Computed values

Ni7Co2Fe3 in Pmmm, No. 47 was studied in PBE, where its lattice parameter along the a axis equals 3.512 Å, its lattice parameter b equals 3.594 Å, its unit-cell parameter c equals 10.52 Å, its calculated density equals 8.706 g/cm^3, its mean distance to the closest neighbouring atom equals 2.476 Å and its shortest Fe–neighbor distance in the first coordination shell equals 2.462 Å.
ordered In0.25Ga0.75Te0.375Se0.625 in P3m1, No. 156 was studied in r2SCAN+D3(BJ), where its lattice parameter along the a axis equals 3.944 Å, its unit-cell parameter c equals 33.20 Å, its calculated density equals 5.291 g/cm^3, its mean distance to the closest neighbouring atom equals 2.532 Å, its shortest In–neighbor distance in the first coordination shell equals 2.625 Å and its longest In–X distance (X = first-shell neighbor) equals 2.781 Å.